Calculated properties

DFT-r2SCAN run on Ti4NiGa3 in Pmm2 finished: ΔHf = -0.4 eV per atom